AgCu8Mg16In7Se32 [P1]
functional: r2SCAN+rVV10
mass density: 4.48 g/cm^3
formation energy with respect to competing phases: 52 meV/atom
crystal binding energy relative to isolated atoms: 3.59 eV per atom
DOS(EF): 0.28 per eV per atom

Mo1 Rh6 Sn1 [P4/mmm, #123]
functional: r2SCAN
magnetization M: 0.00 Bohr magnetons per atom